2H-MoTe2 (P63/mmc) with As on 1.56% of the Te sites (4.1×10²⁰ cm⁻³), bulk layered crystal, periodic array of neutral dopants, at the undoped r2SCAN+rVV10 lattice, no spin-orbit coupling / LAK on r²SCAN+rVV10 geometries (remark: the same calculation in HSE06 missed its lab check) / calculated band gap change of the undoped host at the same hole concentration in a jellium background: 0.000 eV